| Formula | Symmetry | Theory | Calculated minimum vertical gap between the valence and conduction bands [eV] |
|---|---|---|---|
| CsIrPoO₆ | Imma, #74 | hybrid DFT (HSE06) | 0.37 |